Simulation summary

Formula  Case  Functional  Remark  Bader charge of the attacked Se [e]  Bader charge of the leaving Se [e]  Bader charge of the molecule's F [e]  Bader charge of the transferred H [e]
amorphous GeSe2  reaction Se-Se + HF → Se-F + H-Se of one molecule with one Se-Se bond, at one 2.41 Å bond picked for a low transition state and for a low product, with the attacked Se bonded to 1 Ge and 1 Se, and the leaving Se to 1 Ge and 1 Se at an angle of 86° to the bond, with the molecule beside it, before it reacts  r²SCAN+rVV10  a learned potential made the glass  -0.24  -0.27  -0.79  0.73